Calculated properties

Si: silicon with 3 N added, in charge state +1, structure baadb1 by PBEsol → ΔE vs. initial structure -0.55 eV
MoS2: monolayer MoS2 with 1 Ni and 3 O added, structure 4b802b by PBEsol → ΔE vs. initial structure -0.38 eV
Ge: germanium with 1 B and 1 N added, and 3 Ge removed, in charge state −1, structure e9499f by r²SCAN → ΔE vs. initial structure -0.85 eV
HfO2: monoclinic HfO2 with 1 Ti added, and 1 Hf and 1 O removed, structure 601279 by PBEsol → ΔE vs. initial structure -0.17 eV
SiC: 4H-SiC with 1 N added, and 1 C and 1 Si removed, in charge state −1, structure ea7ff3 by PBEsol → ΔE vs. initial structure 1.35 eV
configuration 010336 of the (+1 C, +2 Si, −2 Zr) defect in m-ZrO2 by PBEsol → ΔE vs. initial structure -0.75 eV
SiO2: α-quartz with 1 N, 2 Na and 2 H added, and 1 O removed, in charge state +1, structure e2c9d9 by PBEsol → ΔE vs. initial structure -2.58 eV
Al2O3: α-Al2O3 with 1 C and 2 H added, structure 779b5d by r²SCAN → ΔE vs. initial structure -1.02 eV